First-principles data

r²SCAN gives Ta5N6(10-10) in #193 (top layer half a plane of TaN2, then Ta2N2) a surface formation energy of 2.53 J m-2.
r2SCAN+rVV10 predicts that the (0001) surface of NpO2F2 in R-3m (ending in O over NpF2) has a surface formation energy of 0.11 J m-2.